Simulation summary

1. In2Ga2SSe3 (space group P3m1), +2% biaxial strain in the (0001) plane, other dimensions held: MACE-MPA-0+D3(BJ) (machine-learned potential) strain energy 6.707 meV atom⁻¹, average of the two in-plane principal stresses (tension taken as positive) 1.918 GPa
2. Zn3S2Te (space group P3m1): optB88-vdW volume 22.8 A^3/atom